Simulation summary

When SrMgRh4 (F-43m, cubic) is calculated with HSE03, the DOS near E_F (about ±0.4 eV) is 0.675 states/eV per atom.

We ran EAM (force field) on NiCu (I4_1/amd, tetragonal) and found that its cell volume per atom is 11.6 Å^3/atom.

When Ag4Au5Cu6 (R3) is calculated with PBEsol, the DOS near E_F (about ±0.4 eV) is 0.310 states/eV per atom and the energy relative to the composition-weighted average of Au3Cu2 and Ag3Cu2 in their P-3m1 forms is -19.26 meV atom⁻¹.

When zinc-blende CdS is calculated with HSE06@PBE, the calculated energy band gap is 2.05 eV. In the lab, CdS (F-43m) shows a band gap of 2.42 eV (sphalerite, 298 K).